Calculated properties

According to HISS + one-dimensional multiphonon theory with HSE06 coupling, C on Al's site next to a vacancy of O in α-Al2O3 (R-3c) (net spin 1 μB at charge +2 and 0 μB at charge +1) (remark: one charge is never the lowest (negative U); a lower electronic state was found; one vibration describes it poorly; such values missed their lab check badly, and real capture can be far faster) has a direct multiphonon hole capture cross-section at 300 K, charge state +1 of 1.1e-19 cm².
At the r²SCAN on HSE06 geometries level, B on N's site next to Si on B's site in h-BN (P63/mmc) (at the measured lattice, charge 0, spin 1/2, about Cs symmetry) shows a net unpaired spin on all boron atoms combined of 0.65 electrons, a net unpaired spin on all nitrogen atoms combined of 0.24 electrons and a net unpaired spin on all silicon atoms combined of 0.11 electrons.
At the LAK on r²SCAN geometries level, an O atom (bonded to 4 Zn; 2.86 Å from the defect) at interstitial H (charge +1; as a hydroxyl; nearest metals Zn at 2.5 Å, Zn at 2.5 Å, Ga at 2.7 Å, Zn at 2.9 Å and Zn at 3.3 Å) in Ga-Zn-O in the amorphous phase (Ga:Zn at. ratio 1:5) (remark: such values missed their lab check; a learned potential made the glass) shows a ¹⁷O quadrupole coupling constant (C_Q) of -1.26 MHz.
According to r²SCAN, a vacancy of F next to a vacancy of F in CaF2 (Fm-3m) (charge 0, atom: Ca with 6 F at 2.34 to 2.35 Å, 2.4 Å from the defect) (remark: leaves out electrons in basins with no nucleus) has a QTAIM atomic charge of Ca in the ground state of 1.45 e and a Bader charge difference Δq of Ca (defective minus pristine crystal) of -0.24 e.
According to HSE06 on r²SCAN+rVV10 geometries, polar orthorhombic (Pca21) ZrO2 with Ga on 6.25% of the cation sites and compensating vacancies on 1.56% of the O sites ((111) film at +1% biaxial strain, one quasi-random Zr30Ga2O63 cell, uniform polarization reversal with oxygen crossing the cation planes, through Pbcm) has a computed bandgap energy (at the transition state) of 4.92 eV.
At the binary-encounter-Bethe (BEB) theory on G0W0 levels//ωB97X-D3(BJ) level, gaseous IrMe(CO)3 (name: tricarbonyl(methyl)iridium) (remark: not checked against measurements) shows a total electron-impact ionization cross section Q_ion(70 eV) of 19.0 Å², a total electron-impact ionization cross section Q_ion(100 eV) of 18.8 Å², a total electron-impact ionization cross section Q_ion(200 eV) of 15.5 Å², a total electron-impact ionization cross section Q_ion(500 eV) of 9.40 Å² and a total electron-impact ionization cross section Q_ion(1000 eV) of 5.78 Å².
At the GGA-PBEsol level, the band of the O-H stretch of weakly hydrogen-bonded OH bonded to Hf and two La (one mode per cell) at the reacting site before the step O-H* + O-HfCl3* → (O)2HfCl2* + HCl (earlier: HfCl4 binds at O-H and loses Cl as HCl) on hydroxylated hexagonal La2O3(0001) at a coverage of 10.0 OH per nm² (1.2 nm² cell) (remark: one of several forms of this termination) shows an average interatomic distance in the bonds that stretch of 0.982 Å.
At the r²SCAN level, a free-standing (0001) nanofilm (thickness 1.28 nm) of WC (P-6m2, no. 187) (9 atomic layers, both faces W-terminated, with 6.8 N atoms/nm² adsorbed in an ordered layer on the top face) shows a vertical distance of nitrogen above the slab's uppermost atom of 1.11 Å and a smallest N adatom–W nearest-neighbour separation of 1.95 Å.
At the r²SCAN level, Ge on Ga's site with added H near the interface of Si3N4 on the polar faces of GaN (3.2 Å into the GaN from interface 1, the Ga face, (0001), of GaN against Si3N4) (remark: one site in one model; the passivant doesn't stay bonded at the defect; the same calculation in HSE06 missed its lab check) shows an energy of the +2/0 transition level relative to the valence-band edge of GaN of 1.92 eV.
According to r²SCAN on r²SCAN+rVV10 geometries, a surface N atom (bonded to 2 Si, and to Ru of the adsorbate; 0.2 Å below the adsorbate-free surface's top heavy atom) beside intact adsorbed Ru(EtCp)2 on bare β-Si3N4(0001) (coverage 0.67 per nm²) (remark: the surface is metastable, as it has a lower form; partly dissociated, with a bond stretched by over 18%) has an atoms-in-molecules (AIM) charge on N in the ground state of -2.06 e and a Q_Bader of N (final state, incl. core-hole charge) of -1.62 e.
According to HSE, substitutional iron on the zirconium site in antiferroelectric PbZrO3 (with the pure elements as reservoirs) (remark: a hybrid suits this metal reservoir poorly; not checked against measurements) has a defect formation energy E^f for a mid-gap Fermi level of 5.88 eV, a defect charge state q (E_F at midgap) of -1 e, a formation energy at the VBM for charge state +4 of 6.72 eV, a formation energy at the VBM for charge state +3 of 6.77 eV, a formation energy at the VBM for charge state -1 of 7.84 eV and a formation energy at the VBM for charge state -2 of 10.33 eV.
According to r²SCAN+rVV10, trivalent Si center back-bonded to two Si atoms and one O atom near the Si(001)/HfO2 interface (0.6 Å into the Si from interface 2, the lower (001) face of Si against HfO2, total charge 0, reaction: among the atoms of Si• + HF, a step that breaks Hf-F and O-Hf and forms Si-F) (remark: one path at one site in one model; a more direct path may be much lower; the reactants have a lower arrangement; not checked against measurements) has a forward reaction barrier of 0.53 eV.
At the PBEsol on r²SCAN+rVV10 geometries level, a free-standing (110) film of 6 cation layers cut from tetragonal (P42/nmc) HfO2 (indexed on a 3.6 × 3.6 × 5.2 Å cell, with 2 NH3 taken up on each face per 26 Å² cell) (remark: not checked against measurements; it may have no barrier to the lower form; sensitive to the arrangement of H; only metastable) shows a magnitude of the vacuum-level step across the film of 0.02 eV.
According to r²SCAN, the recoil ejection of AlH from the surface of initially bare Al(111), then modified (added H: 4.8 per nm²) (kick along the outward normal to the group AlH as a whole, which has 3 Al-Al and 2 Al-H bonds to the surface and whose Al lies 1.49 Å below the highest atom, 0.83 nm² cell at 0 K) has a pre-recoil average Bader net charge of the hydrogen atoms bonded to it of -0.85 e.
According to HSE06-D3(BJ)//r²SCAN+rVV10, the reaction Ga(tfac)3* → Ga vacancy + Ga(tfac)3(g) (tfac = trifluoroacetylacetonate) at a top Ga atom (originally bonded to 5 F) on GaF3(01-12) slab at its fivefold-coordinated site (2.01 nm² cell) (remark: not checked against measurements; a state may be metastable) has an energy cost of releasing the etch product from the surface into the gas phase of 2.22 eV.
At the HSE06 on r²SCAN geometries level, an O atom (neighbours Ga at 1.82 Å (which has 4 O), Ga at 1.89 Å (4 O), Ga at 2.12 Å (5 O); 2.59 Å from the defect) at an O vacancy (charge 0; the missing O was bonded to 3 Ga; nearest metals Ga at 1.4 Å, Ga at 1.7 Å, Ga at 2.1 Å, Ga at 3.1 Å and Ga at 3.6 Å) in In-Ga-O in the amorphous phase (In:Ga at. ratio 1:5) (remark: such values missed their lab check; a learned potential made the glass) shows a ¹⁷O quadrupole coupling constant (C_Q) of 5.52 MHz and an EFG tensor asymmetry of 0.66.
According to LDA, a (001)-oriented SrTiO3/SrZrO3 perovskite superlattice (2 and 2 cation planes in turn, stress-free, space group Pmc21, pseudocubic axes a ≤ b, single domain at 0 K and fixed strain) (remark: the same calculation in r2SCAN+rVV10 missed its lab check; the cell is polar, so this may be a frozen ferroelectric's response; omits the quantum motion that keeps real SrTiO3 non-polar) has a smallest eigenvalue of the static dielectric tensor of 34.6, a middle eigenvalue of the static dielectric tensor of 42.1 and a maximum principal static relative permittivity of 53.6.
At the RPBE//rev-vdW-DF2 level, AlCl3 adsorbed on Al/Ni-terminated NiAl(110) precovered with 2.4 dmap per nm² (1.64 nm² cell, dmap: 1-dimethylamino-2-propoxide) (remark: the same calculation in rev-vdW-DF2 missed its lab check on clean surfaces; the layer has a lower arrangement that the search missed) shows an adsorption energy (negative values indicate binding) of -1.18 eV.
According to r²SCAN on r²SCAN+rVV10 geometries, an O atom (bonded to H and C; donating an H bond to O) of intact adsorbed HCOOH on clean β-Ga2O3(010) surface (coverage 0.73 per nm²) (remark: the surface is metastable, as it has a lower form; at best metastable, as a reacted form is lower; a bond of the surface opens) has an atoms-in-molecules (AIM) charge on O in the ground state of -1.25 e, a Q_Bader of O (final state, incl. core-hole charge) of -0.74 e and an adsorbate Bader electron gain in the core-hole state (overstates charge transfer) of 0.31.
At the r²SCAN+rVV10 level, perovskite BaTiO3:Pb (4 Pb_Ba per 8 f.u.) (one quasi-random cell, stress-free, space group P42mc, pseudocubic axes a ≤ b ≤ c) (remark: not checked against measurements; the cell is polar, so this may be a frozen ferroelectric's response; includes local shifts around the defects) shows an ionic polarisation (point-charge model, formal valences) of 39.9 μC/cm2.
According to r²SCAN, an O atom (bonded to 2 In and 1 Ga; 2.77 Å from the defect) at interstitial H (charge -1; as H on metal; nearest metals Ga at 1.8 Å, In at 1.9 Å, Ga at 2.2 Å, Ga at 3.2 Å and Ga at 3.3 Å) in amorphous In-Ga-Zn oxide (In:Ga:Zn = 1:4:1) (remark: not checked against measurements; a learned potential made the glass; usually not the lowest form at this charge; includes a lasting rearrangement of the glass; without the cell's charged background, about 0.2 eV higher per unit of positive charge; with the core hole its sign may differ) has an initial-state O 1s binding energy relative to the average for oxygen in the defect-free film of -0.09 eV and a defect-induced initial-state shift in the O 1s binding energy of the same atom of 0.22 eV.
At the TASK on r²SCAN geometries level, GaP (F-43m) with Si on 3.12% of the Ga sites (7.7×10²⁰ cm⁻³) (periodic array of neutral dopants, at the undoped r2SCAN lattice, no spin-orbit coupling) (remark: not checked against measurements) shows a ΔE_VBM (doped minus undoped, host cores aligned) of -0.053 eV, an unfolded spectral weight of the valence band maximum of 98 %, a Si character of the VBM of 0.3 %, an E_C(doped) − E_C(undoped) with the host cores aligned of -0.135 eV, a spectral weight retained by the conduction band edge of 88 % and a Si contribution to the conduction band minimum of 4.9 %.
At the GGA-PBEsol level, polar orthorhombic (Pca21) ZrO2 with Si on 3.12% of the cation sites and Ce on 3.12% of the cation sites (stress-free, one quasi-random Zr30SiCeO64 cell) (remark: not checked against measurements) shows a lattice parameter a of 5.271 Å, a lattice constant b of 5.048 Å and a unit-cell edge c of 5.073 Å.
According to LAK on r²SCAN geometries, an O atom (bonded to 3 In and 1 Zn; 3.78 Å from the defect) at an O vacancy (charge 0; the missing O was bonded to 2 In and 1 Zn; nearest metals In at 1.2 Å, In at 2.1 Å, Zn at 2.2 Å, Zn at 3.1 Å and In at 3.4 Å) in In-Zn-O in the amorphous phase (In:Zn at. ratio 5:1) (remark: such values missed their lab check; a learned potential made the glass; the sign means little, as η is near 1) has a ¹⁷O quadrupole coupling constant (C_Q) of -2.71 MHz.
At the harmonic transition-state theory on r²SCAN+rVV10//rev-vdW-DF2 level, the reaction RuCp2* → Ru(cyclo[CCHCHCHCH])(Cp)* + H* on Ru(10-15) precovered with 8.9 O per nm² (1.69 nm² cell) (remark: the same calculation in rev-vdW-DF2 missed its lab check on clean surfaces' barriers; the layer has a lower arrangement that the search missed; the layer rearranges into a higher form than its reference, and a lower one may exist; the search may have missed a lower arrangement of the layer; may be too fast, as any rise to the separated fragments isn't counted) shows a log10(reaction probability per collision from the gas) at 300 °C, site blocking by the layer ignored of 0.0.
At the r²SCAN + T-matrix and Boltzmann transport level, substitutional manganese on the indium site in InAs (charge -1, 5 unpaired electrons, no free-carrier scattering, 1e20 defects/cm³) (remark: this method missed its lab check on dopants that give free carriers; the defect's scattering is probably a little low; leaves out scattering by the defect's spin or reorientation; the change in the bonds probably reaches beyond the atoms calculated; the host's gap nearly or wholly closes in this functional) shows a mean phonon scattering rate at 0.5 THz due solely to defect-induced IFC changes of 0.043 ns⁻¹, a mean phonon scattering rate at 1 THz due solely to defect-induced IFC changes of 1.4 ns⁻¹, a mean phonon scattering rate at 1.5 THz due solely to defect-induced IFC changes of 14 ns⁻¹ and a mean phonon scattering rate at 2 THz due solely to defect-induced IFC changes of 14 ns⁻¹.
At the RPBE//r²SCAN+rVV10 level, the reaction Zr* + 4 F* + 4 H2(g) → Zr vacancy + ZrH4(g) + 4 HF(g) at a top Zr atom (originally bonded to 6 F; already out on the surface, 6.4 Å from its lattice site) on fluorinated monoclinic ZrO2(-111), with 18.0 F per nm² (in a rebuilt form of the surface, 1.33 nm² cell) (remark: r2SCAN+rVV10 missed its lab check on which materials etch; the surface has many rebuilt forms, and lower ones may exist; the surface is metastable, as it has a lower form) shows an overall reaction energy per atom removed of 10.02 eV.
At the HSE level, substitutional cobalt on the yttrium site in cubic Y2O3 (charge +2, spin 3, on the Y site with 6 O at a mean 2.28 Å, about C1 symmetry, nucleus: O with 1 Co at 1.85 Å and 3 Y at 2.41 to 2.48 Å, 1.85 Å from the atom with the most spin) (remark: a lower, rearranged state exists) shows a spin-up minus spin-down p occupation in the atom's PAW sphere of 0.326 electrons.
At the transition-state theory on HSE06-D3(BJ)//r²SCAN+rVV10 with a ωB97M-V cluster correction level, the etch step (*Ge)GeH2Cl + HF(g) + H2O(g) → *GeH + GeH2ClF(g) + H2O(g) (HF breaking the last Ge-Ge back bond, with H2O as the proton's relay) on H-Ge(111) surface with each top Ge atom singly terminated (1.25 nm² cell) (remark: r2SCAN+rVV10 missed its lab check on barriers; a barrierless path may exist) shows a log10(k/s⁻¹) for barrier crossing from the adsorbed state at 25 °C of -16.7, a log10(k/s⁻¹) for barrier crossing from the adsorbed state at 250 °C of -5.0 and a log10(k/s⁻¹) for barrier crossing from the adsorbed state at 600 °C of 1.1.
At the r²SCAN+rVV10 level, a single Ag adatom at a close-packed step of fcc Co(100) shows an E(step foot) − E(terrace) of -0.535 eV.
At the ωB97M-V/C-PCM//B3LYP-D4 level, In–As bond cleavage in In(OH)2(H2O)-AsH2 (a cluster model of InAs) by HF2⁻ in aqueous solution (3 further explicit waters, etchant at 1 mol/L, a path on which the metal first binds the new group) (remark: this method missed its lab check; includes the metal's uptake of water; the metal may hold too few waters) shows a Gibbs free energy of the first intermediate (bond intact, new non-water ligand on the metal) relative to the separated reactants at 25 °C of -45.7 kJ/mol and a relative Gibbs energy of the third transition state (In-F bond formation, 25 °C, separated reactants = 0) of 55.5 kJ/mol.
At the binary-encounter-Bethe (BEB) theory on Hartree-Fock orbitals with an ωB97M-V threshold level, gaseous Ni(C2H4) (name: (ethylene)nickel) (remark: not checked against measurements; its ionization threshold is unsure) shows an electron-impact ionization rate constant (Maxwellian EEDF, T_e = 2 eV) of 8.5e-16 m³/s, an electron-impact ionization rate constant (Maxwellian EEDF, T_e = 3 eV) of 4e-15 m³/s, an electron-impact ionization rate constant (Maxwellian EEDF, T_e = 5 eV) of 1.8e-14 m³/s and an electron-impact ionization rate constant (Maxwellian EEDF, T_e = 10 eV) of 7.1e-14 m³/s.